DFT results

Formula & Space group & Case & Method & Result & expt. \\
\hline
RhPt$_3$ & P4/nmm, tetragonal & - & DFT-PBEsol & electronic density of states near the Fermi level (within about 0.2 eV) 1.667 states/eV per atom & - \\
ω-Ti & - & uniaxial strain ∥ [0001]: +1%, transverse dimensions constant & HSE12s & calculated band gap E$_g$ 0.00 eV & unstrained Ti (P63/mmc): band gap 0 eV (a metal, no gap) \\
MoPt$_3$Co$_2$ & P$\bar{6}$m2, hexagonal & - & DFT (LDA) & electronic density of states near the Fermi level (within about 0.2 eV) 1.173 states/eV per atom; near-E$_F$ spin polarization -32.01 %; max. atomic spin moment m$_s$ 1.814 Bohr magnetons & - \\
CaRuCuSi2 & I-4m2 & -1.5% biaxial strain in the (001) plane & DFT-r2SCAN & mean atomic volume 16.1 Å³/atom & - \\